According to HSE, substitutional Mg on the In site (Mg_In) (6-fold site) in Pt₂In₃ (space group P3̄m1, no. 164) (on 1 of 18 sublattice sites) (remark: doubtful) has a substitution energy E_sub of -0.71 eV.

At the r2SCAN+D3(BJ) level, substitutional Te on the Se site (Te_Se) (next to 3 Hf) in Hf₂ZrS₄Se₂ (space group P3m1, no. 156) (on 1 of 8 sublattice sites) shows a computed width of the largest electronic gap close to EF of 0.465 eV and a computed highest occupied to lowest unoccupied eigenvalue gap of 0.465 eV.

At the r2SCAN+SOC level, CsRbCd₂Sb₂ (space group P4mm, no. 99) shows an electronic density of states near the Fermi level (within about 0.4 eV) of 0.116 states/eV per atom.

At the r²SCAN level, LiLuNiGe (space group F4̄3m, no. 216) shows a heat of formation of -0.59 eV per atom.

According to r²SCAN, substitutional Zn on the Si site (Zn_Si) in Hf₅Si₃ (space group P6₃/mcm, no. 193) (on 1 of 12 sublattice sites) has an electronic density of states near the Fermi level (within about 0.4 eV) of 0.449 states/eV per atom.

According to HISS, the (001) surface of Pd4Al (space group P213) (9.9 Å film) has a workfunction of 4.54 eV.

According to vdW-DF2, In₅Ga₂As₂Sb₅ (space group R3m, no. 160) has an electronic density of states near the Fermi level (within about 0.4 eV) of 0.080 states/eV per atom.

According to r²SCAN, a (001) slab of Pd₅Se₂ (space group C2/c, no. 15) (10.9 Å thick film) has a mean distance to the closest neighbouring atom of 2.431 Å, an extent of the slab's atomic coordinates along the surface normal of 10.59 Å and a separation of the closest pair of atoms of 2.361 Å.

According to r²SCAN, Mn substituting for V (14-fold site) in V8W (space group I4/mmm) (1 in 24) has a substitution energy E_sub of -0.21 eV.

According to r²SCAN, InGa5Sb3Bi2As (space group Pmm2) has an average distance from Bi to its 4 nearest neighbors of 2.733 Å.

At the GGA-PBEsol level, a (101) slab of Mo₂Ni (space group I4/mcm, no. 140) (7.4 Å thick film) shows a specific surface energy of 3.05 J/m².

According to HSE12s, Sc₉NbGe₆ (space group P6̄, no. 174) (near pair) (remark: doubtful: the average over energy may be far from the value at the Fermi level itself, and can even change the other way) has an electronic density of states near the Fermi level (within about 0.4 eV) of 0.457 states/eV per atom.

At the PET-OMat-S (machine-learned potential) level, a neutral Al-on-Cu antisite in MnCu2Al Heusler alloy (space group Fm-3m) (32-atom cell, from the pure elements) shows a formation enthalpy of 0.22 eV.

According to r²SCAN, Ta4Pt2CoNiCu4Al4 (space group I-42m) has a mean atomic volume of 14.1 Å3/atom.

At the PET-OMat-S (machine-learned potential) level, BeNa₂SiSe₄ (space group I4̄, no. 82) (remark: doubtful: the cell is unstable against strain in DFT) shows a bulk modulus B of 33 GPa.

According to r²SCAN, Al substituting for Ga in Y2IrGa3 (space group P63/mmc) (1 in 18) has an electronic density of states near the Fermi level (within about 0.4 eV) of 0.432 states/eV per atom.

At the GGA-PBEsol level, a (100) slab of TiV₂WN₂ (space group Imm2, no. 44) (5.9 Å thick film) shows an electronic density of states near the Fermi level (within about 0.2 eV) of 1.075 states/eV per atom.

According to AM05, substitutional Te on the Se site (Te_Se) (6-fold site) in Sc₆ZrSe₈ (space group I4/mmm, no. 139) (on 1 of 16 sublattice sites) has an electronic density of states near the Fermi level (within about 0.4 eV) of 0.565 states/eV per atom.

At the r²SCAN level, a (100) slab of YScInN₃ (space group P4/nmm, no. 129) (5.0 Å thick film) shows a mean distance to the closest neighbouring atom of 2.201 Å, an extent of the slab's atomic coordinates along the surface normal of 3.262 Å and a separation of the closest pair of atoms of 2.091 Å.

According to AM05, a (001) slab of CaZnSn (space group Pnma, no. 62) (4.0 Å thick film) has an electron affinity (EA) of 1.89 eV.

At the r2SCAN+D4 level, the (100) surface of MgCd2SSe2 (space group Cmc21) (12.6 Å film) shows a VBM depth below vacuum of 6.46 eV.

According to r²SCAN, a (110) slab of TiMnAl₂ (space group P4/mmm, no. 123) (5.9 Å thick film) has a workfunction of 4.38 eV.

According to HSE, a (101̄0) slab of HfCuZn (space group P6̄2m, no. 189) (5.8 Å thick film) has a computed VBM–CBM gap of 0.00 eV.

At the HSE level, a (100) slab of Pd₃S (space group Cmcm, no. 63) (11.0 Å thick film) shows an electronic density of states near the Fermi level (within about 0.2 eV) of 0.384 states/eV per atom.

Experiment gives Ga (Cmce) a mean surface energy of 0.77 J/m² (293 K). At the r2SCAN+D3(BJ) level, a (010) slab of Ga (space group Cmcm, no. 63) (4.0 Å thick film) shows a specific surface energy of 0.93 J/m².

At the r2SCAN+D3(BJ) level, a neutral Pt vacancy (site 1 of 2) in HfPt4Se10 (space group P-3m1) (45-atom cell) shows an average outward breathing displacement of the defect's nearest neighbours of -0.162 Å and a displacement d_max of the most displaced host atom of 0.604 Å.

According to HISS, a (112̄0) slab of ordered In₀.₇₅Al₀.₂₅As (space group P3m1, no. 156) (4.2 Å thick film) has a VBM depth below vacuum of 6.12 eV.

According to GGA-PBEsol, SnPtO₄ (space group Cmmm, no. 65) (remark: without LO-TO splitting) has a highest phonon wavenumber at q = 0 (without LO–TO splitting) of 768 cm^-1.

According to r²SCAN, the (11-20) surface of TiNb3CN3 (space group R3m) (6.2 Å film) has a mean distance to the closest neighbouring atom of 2.023 Å, an extent of the slab's atomic coordinates along the surface normal of 4.926 Å and a separation of the closest pair of atoms of 1.920 Å.

According to GGA-PBEsol, a (112̄0) slab of ordered In₀.₆Al₀.₄Sb (space group R3m, no. 160) (9.0 Å thick film) has a specific surface energy of 0.47 J/m².

According to r2SCAN+rVV10, a neutral Sn-on-Mg antisite (4-fold site) in Mg4SnSiO8 (space group C2/m) (28-atom cell, from the pure elements) (remark: doubtful: it includes the strain energy of another functional's geometry) has a formation enthalpy of 4.77 eV.

At the r²SCAN level, a (112̄0)-oriented slab of KNaGe₂As₂ (around 8 angstroms thick, outermost sodium swapped out for indium) shows an electron affinity (EA) of 2.68 eV.